First-principles data

crystal	system	theory	remark	result
hydroxylated (0001) surface of α-Al2O3 with a bridging OH density of 15.3 nm⁻²	reaction O-H* + Hf(MeCp)2Me(OMe) → O-Hf(MeCp)2(OMe)* + CH4 (first ligand exchange), cell cross-section 1.37 nm² parallel to the surface	HSE06-D3(BJ)//r2SCAN+rVV10	r2SCAN+rVV10 missed its lab check on barriers	Ea (relative to the adsorbed state) 1.87 eV; transition state energy with respect to the isolated reactants 0.74 eV; reverse barrier from the adsorbed products 2.33 eV; effective energy barrier including the desorption step (largest climb from any state to any later state) 1.87 eV
SiO2 (amorphous, dried, strained exposed Si, 1.4 free OH/nm²)	reaction Si3H8 → SiH2(SiH3)* + SiH3* (opening one of the surface's Si-O bonds), cell footprint 1.45 nm²	ωB97M-V//r2SCAN+rVV10	r2SCAN+rVV10 missed its lab check on barriers; one patch of a glass that a learned potential made; the slab has a lower form	activation energy Ea referenced to the adsorbed state 1.24 eV; TS energy relative to separated reactants 0.57 eV